With r2SCAN meta-GGA, we obtain for the basal 30° Shockley partial in ZnO (space group P63mc) (Burgers vector 1/3⟨1-100⟩, line along ⟨11-20⟩, glide plane (0001), core structure: glide set, unreconstructed, dipole array with cores 15 Å apart) (remark: not checked against measurements) a shortest Zn-O bond length at the O core of 1.87 Å and a length of the most extended zinc–oxygen bond at the oxygen core of 2.11 Å.